Q: What does r2SCAN+rVV10 give for TiTeS [P2<sub>1</sub>/m]?
A: The plasma frequency is 1.77 eV, the rms Fermi velocity is 3.60 ×10⁵ m/s, the resistivity times mean free path is 63.5 ×10⁻¹⁶ Ω m², the lowest plasma frequency is 0.68 eV, the highest plasma frequency is 2.32 eV and the resistivity times mean free path along best axis is 44.5 ×10⁻¹⁶ Ω m².

Task: estimate the DFT (r2SCAN) result for In<sub>3</sub>Ir<sub>2</sub>Y<sub>3</sub> [P-62m].
Answer: computed band gap 0.0 eV